Computed values

Compound  Symmetry  Case  Functional  Remark  Result
Mn3FeNi2  P4/mmm  (110) surface, 4.0 Å film  DFT (PBEsol)  -  mean nearest-neighbour distance 2.410 Å; height difference between the highest and lowest nuclei in the film 2.612 Å; shortest interatomic distance 2.390 Å
Ga<sub>2</sub>TeS  -  2D form  DFT (PBEsol)  doubtful  valence band maximum below the vacuum level 4.81 eV
NiVLaP<sub>2</sub>  I-4m2, #119  neutral antisite nickel on the vanadium sublattice, 25-atom host supercell, chemical potentials taken from the elemental phases  MACE-MPA-0 (machine-learned potential)  -  formation enthalpy -0.04 eV
Pd<sub>2</sub>Ti<sub>3</sub>  P4/mmm, #123  (110) face, slab thickness = 4.0 Å  MACE-MPA-0 (machine-learned potential)  -  specific surface energy 1.67 J m-2
RhTi<sub>2</sub>Si<sub>2</sub>  C2/m, #12  (100) face, slab thickness = 8.6 Å  DFT (PBEsol)  -  E<sub>vac</sub> − E<sub>F</sub> 4.18 eV
AuNiY  P2<sub>1</sub>/c, #14  (001) face, slab thickness = 13.7 Å  DFT (r2SCAN)  -  E<sub>vac</sub> − E<sub>F</sub> 3.80 eV
CaAu6Zn6  C2/m  Ag substituting for Zn (site 2 of 2), 1 in 12  r2SCAN+D3(BJ)-ATM  doubtful: it includes the strain energy of another functional's geometry  substitutional energy 0.49 eV
FeMo<sub>2</sub>Ta<sub>3</sub>  P4/mmm, #123  (110) face, slab thickness = 6.7 Å  PBEsol+DMFT  -  largest local d moment surviving at long times in the paramagnet 0.733 μ_B; maximum short-time (τ = 0) d-shell moment 1.849 μ_B; quasiparticle mass renormalization 1.244